{"compound": "ordered Mg₀.₂₅Zn₀.₅Cd₀.₂₅O", "space_group": "Pm", "method": "r²SCAN", "ΔH_f [eV per atom]": -1.80}
{"compound": "germanium nitride", "space_group": "P31c", "system": "neutral vacancy on the Ge sublattice (VGe) (site 1 of 2), 28-atom simulation cell", "method": "PBEsol", "remark": "doubtful: differences from other cells or methods may come from unequal k-meshes, smearings or other settings", "largest local magnetic moment (spin contribution) [μ_B]": 0.377}
{"compound": "InSbSe3", "space_group": "R3m", "system": "sheet, 1 layer", "method": "vdW-DF-cx", "remark": "doubtful", "ionization potential [eV]": 5.40}
{"compound": "ordered Sn₀.₀₆₂₅Si₀.₄₃₇₅Ge₀.₅", "space_group": "P1", "method": "PBE", "cell parameter a [Å]": 4.009, "b [Å]": 6.942, "c [Å]": 13.90}
{"compound": "ordered TiCl₁.₅Br₁.₅", "space_group": "Cm", "system": "isolated sheet, 1 monolayer", "method": "optB88-vdW", "remark": "doubtful", "EA [eV]": 5.12}
{"compound": "CuSnO₂", "space_group": "P4mm", "system": "isolated sheet, 2-layer-thick film", "method": "LDA", "remark": "doubtful", "density of states N(E) averaged over approximately E_F ± 0.2 eV [states/eV per atom]": 0.362}
{"compound": "(1 0 0) ordered Cd₀.₂Hg₀.₈Te surface", "space_group": "I4̄m2", "system": "d_slab = 4.7 Å", "method": "PBEsol+D3", "EA [eV]": 3.43}
{"compound": "CSi5", "space_group": "C2/m", "system": "P substituting for C, 1 in 6", "method": "LDA", "density of states N(E) averaged over approximately E_F ± 0.4 eV [states/eV per atom]": 0.101}
{"compound": "Pd₈In₂Se", "space_group": "P4/mmm", "method": "PBE", "density of states N(E) averaged over approximately E_F ± 0.4 eV [states/eV per atom]": 0.349}
{"compound": "BiAsF₁₀", "space_group": "P4/m", "method": "PBE+D3(BJ)", "incompressibility [GPa]": 20}
{"compound": "MoRu₃", "space_group": "P6₃/mmc", "system": "vanadium incorporated on the Mo sublattice, 16.7% V doping", "method": "LDA", "density of states N(E) averaged over approximately E_F ± 0.4 eV [states/eV per atom]": 1.000}
{"compound": "(1 0 0) beta-copper gallium oxide surface", "system": "d_slab = 5.3 Å", "method": "PBEsol", "EA [eV]": 4.28}